Simulation summary

r2SCAN predicts that the (11$\bar{2}$0) surface plane of trigonal LaLuO$_3$ [P3m1, No. 156] (thickness t = 7.5 Å) has a γ$_{surf}$ of 1.2 J/m2.